Simulation summary

According to r2SCAN meta-GGA, an O atom (bonded to 1 In and 3 Zn; 2.75 Å from the defect) at an O vacancy holding two H (charge 0; as two H on metals; the missing O was bonded to 1 Ga and 2 Zn; nearest metals Ga at 1.8 Å, Zn at 2.0 Å, Zn at 2.8 Å, In at 2.9 Å and Ga at 3.7 Å) in amorphous InGaZnO4 of low density (4.75 g/cm³) (remark: such values missed their lab check; a learned potential made the glass) has a ¹⁷O quadrupolar coupling constant C_Q of -2.02 MHz and an electric field gradient asymmetry parameter of 0.68. At the DFT (PBEsol) level, the band of the O-H stretch of hydrogen-bonded OH bonded to Si (2 modes per cell) at the reacting site before the step Hf-O-H* + SiCl4 → Hf-O-SiCl3* + HCl (earlier: HfCl4 binds at O-H and loses Cl as HCl, then H2O replaces the grafted group's Cl with OH, releasing HCl (three times)) on SiO$_2$(101) (α-cristobalite, 4.9 single silanols/nm²) (1.6 nm² cell) (remark: not checked against measurements) shows an IR band intensity per simulation cell (electric field along the surface normal) of 530 km/mol.